Within AM05, Pb2Ge3Si3 (Pm) is found to have a volume per atom of 25.7 Å3/atom.
Within AM05, V2Al (Cmcm) (+3% biaxial strain in the (010) plane, other dimensions held) is found to have a DOS within ~0.2 eV of EF of 0.992 states/eV per atom.